Simulation summary

The ligand transfer O* + Hhfac → O-H* + hfac*, which hands hfac to a top Ni atom (originally bonded to 5 O) on (100)-oriented NiO with a clean surface (1.38 nm² surface cell) was studied in RPBE//r2SCAN+rVV10 (remark: not checked against measurements), where its adsorption energy of the reactant in the initial state, negative when bound equals 0.70 eV and its E(product) − E(separated reactants) equals 0.65 eV.